gaseous Mn(MeCp)(CO), name: carbonyl(methylcyclopentadienyl)manganese by PBE0-D3(BJ)//ωB97X-D3(BJ) (remark: not checked against measurements) → vertical ionization energy 6.45 eV, vertical electron affinity 0.32 eV, adiabatic electron affinity 0.59 eV, anion vertical detachment energy 0.85 eV
a-Si3N4 with 4.3 NH2/nm² and 4.3 NH/nm², etch step (*N)2(*NH)SiF + HF(g) → (*N)2SiF2 + *NH2 (HF breaking the Si-N back bond (to *NH), with a neighbouring group of the surface as the proton's relay), at the Si atom initially bonded to one F (1.61 Å) and three N (1.70, 1.78, 1.82 Å), 1.70 Å bond cleaved, 1.16 nm² surface cell by r²SCAN+rVV10 (remark: not checked against measurements; one patch of a glass that a learned potential made; one site of one small amorphous model; other bonds change too; the surface is metastable, as it has a lower form) → reaction energy (from the separated reactants to the product, at the best site found) 1.04 eV